## Cu₄In₂GaAlS₈ (P4̄), light: 638, lifetime: 1, gap: HSE06, bands: semilocal
a photovoltaic cell's simulation (drift-diffusion, with HSE06's gap and AMSET on r2SCAN's bands) results
power conversion efficiency under 638 nm laser illumination: 53.7 %
open-circuit photovoltage under laser excitation at 638 nm: 1.37 V
short-circuit responsivity under a 638 nm laser: 493 mA/W
FF (laser, λ = 638 nm): 79 %